Simulation summary

Q: What does PBE give for a neutral gallium-on-arsenic antisite defect (next to 1 Al and 3 Ga) in AlGa2As3 in Cm (30-atom cell)?
A: The calculated widest gap near the Fermi level is 0.570 eV and the calculated gap between filled and empty levels is 0.000 eV.